Computed values

Within hybrid DFT (HSE06), CaLa₂Te₄ (I-42d, No. 122) is found to have a theoretical minimum direct band gap of 1.85 eV.
Within DFT (r2SCAN), Cs5GeSb2As (Pnma) (temperature: 300) is found to have a lattice thermal conductivity along the most conductive direction at 300 K (BTE, r2SCAN) of 0.26 W/mK, an isotopically pure average lattice thermal conductivity at 300 K (r2SCAN, BTE) of 0.19 W/mK, a 4ph scattering rate Γ_4ph normalised by the total rate for heat-carrying modes at 300 K (BTE with r2SCAN force constants) of 17.1 %, a phonon MFP at 50% of cumulative κ_L at 300 K from the Boltzmann transport equation with r2SCAN of 3.0 nm, a r2SCAN phonon thermal conductivity in the a direction at 300 K from Boltzmann transport theory of 0.17 W/mK and a lattice thermal conductivity along the b axis at 300 K (BTE, r2SCAN) of 0.26 W/mK.
Ba2Zr7O16 (R-3) was studied in DFT (r2SCAN), where its low-frequency dielectric constant equals 22.2.
Within DFT (r2SCAN), BiVO₄ (Cm, No. 8) is found to have a theoretical E_gap of 3.16 eV.